Computed values

With PBE, we obtain for LiFeMnO4 (#74) an a of 5.655 Å, a b-axis lattice constant of 5.725 Å, a c of 8.618 Å, a ρ of 4.326 g/cm³ and a nearest-neighbor distance averaged over all atoms of 1.919 Å.
With PBEsol, we obtain for FeNi3Si4 (R3) a ρ of 6.545 g/cm³, a nearest-neighbor distance averaged over all atoms of 2.322 Å, an a of 6.276 Å, a c of 7.683 Å and an average of the 13 shortest interatomic distances from the Ni site of 2.540 Å.
With PBEsol, we obtain for a two-dimensional crystal of W2Se3S (+2% equibiaxial in-plane strain) (remark: doubtful) a hole eff. mass (directional harmonic avg.) of 0.413 m0.
Calculations on In2Ga3AlSb6 (#25) ((100)-plane biaxial strain: +1.2%) with PET-MAD-S 1.6 (machine-learned potential) yield an atomic volume of 31.5 A^3/atom.